| formula | symmetry | case | method | remark | result |
|---|---|---|---|---|---|
| Ti3CN2 | C2/c | - | PBEsol | - | lattice constant a 5.188 Å; lattice constant b 8.978 Å; lattice constant c 5.187 Å; density 5.359 g/cm³; mean distance to the nearest neighbour 2.105 Å; β of the conventional cell 109.6 ° |
| (010)-oriented monoclinic ordered In₀.₂₅Ga₀.₇₅N surface | Cm | 8.2 Å thin film | HSE06@PBE | - | ionization energy 6.40 eV |
| monoclinic Ba2 Cl3 Mg2 P3 Sr2 | Cm | - | r²SCAN | - | hole mass (harmonic mean over directions) 0.748 m_e |
| (001)-oriented monoclinic Al4 Ge1 O8 surface | C2/m | 15.2 Å thin film | LAK | doubtful: it includes the strain energy of another functional's geometry | surface energy 1.69 J/m² |
| calcite-type aluminum orthoborate | R3̄c | germanium on the boron site, 1 out of 8 | AM05 | - | net spin moment of the cell 1 μB; largest spin moment on one atom 0.139 μB |
| cubic ordered Na₀.₇₅Li₀.₂₅F | Pm3̄m | - | r²SCAN+D4 | - | highest zone-centre vibration of the computed cell 351.9 cm⁻¹ |
| (010)-oriented orthorhombic Cu1 Sn4 surface | Ccce | 12.1 Å thin film | PBE | - | density of states within about 0.2 eV of the Fermi level 0.443 states/eV per atom |
| W2S3Se | P-3m1 | Nb substituting for W (next to 3 S and 3 Se), 8.33% Nb | PBE+D3(BJ) | doubtful | net spin moment of the cell 0.249 μB; largest spin moment on one atom 0.047 μB |
| tetragonal CaC₂ (calcium carbide) | I4/mmm | neutral missing carbon atom, simulation box of 48 atoms | r²SCAN+rVV10 | doubtful: the moment doesn't fit the electron count, so bands are partly filled on this k-mesh | net spin moment of the cell 2.148 μB; largest spin moment on one atom 1.550 μB |
| CoNiSi4 | R-3m | Sn substituting for Si (10-fold site), 1 in 16 | LDA | doubtful: it includes the strain energy of another functional's geometry | substitution energy 1.91 eV |
| (110)-oriented orthorhombic Ga4 Pt1 surface | Ccce | 10.1 Å thin film | PBEsol | - | work function 4.16 eV |
| (010)-oriented orthorhombic As2 Co1 Ni1 surface | Pnnm | 12.5 Å thin film | PBE | - | work function 4.87 eV |